SevenNet-0 (machine-learned potential) run on PrScAgZn (P4mm) finished: frequency of the lowest Γ-point optical mode (negative values denote imaginary frequencies) = 62.34 cm-1
PBEsol run on AlBAs₂, thin film exposing the (112̄0) face, film thickness ~9 Å, {110}-oriented with respect to the parent cubic axes, P in place of the outermost As finished: calculated band gap = 0.35 eV
GFN1-xTB (tight binding) run on Si₂GeC (P4̄m2) finished: volume per atom = 16.3 Å³/atom
RPBE run on RuO₂ (Pa3̄), (001) face, t_film = 4.8 Å (remark: doubtful: it includes the strain energy of another functional's geometry) finished: γ_surf = 1.23 J/m²